{"compound": "ThBrCl", "space_group": "P2_1/m", "system": "2D form, 2 monolayers", "method": "TASK", "E_vac − EF [eV]": 4.58}
{"compound": "In2Co", "system": "(101) surface slab, ca. 8 Å thick, outermost cobalt exchanged for iridium", "method": "DFT-LDA", "E_vac − EF [eV]": 4.55}
{"compound": "CrW(110)", "space_group": "Pm-3m", "system": "slab thickness = 10.6 Å", "method": "DFT-LDA", "E_vac − EF [eV]": 5.04}
{"compound": "GaV3C(110)", "space_group": "Cmcm", "system": "slab thickness = 8.5 Å", "method": "r²SCAN", "E_vac − EF [eV]": 3.64}
{"compound": "AlAu2Ca2", "system": "(100) surface slab, ~15 Å thick, indexed on the ordered crystal's axes, outermost Au replaced by Ag", "method": "r²SCAN", "E_vac − EF [eV]": 2.81}
{"compound": "Al3Ga2Zn2(100)", "space_group": "C2/m", "system": "slab thickness = 22.8 Å", "method": "DFT-LDA", "E_vac − EF [eV]": 4.38}
{"compound": "Ag5Cu3", "space_group": "C2/m", "system": "(100) surface, 13.5 Å film", "method": "DFT-LDA", "E_vac − EF [eV]": 4.56}
{"compound": "Rh3TaTi2(110)", "space_group": "P4/mmm", "system": "slab thickness = 4.1 Å", "method": "BEEF-vdW", "E_vac − EF [eV]": 4.36}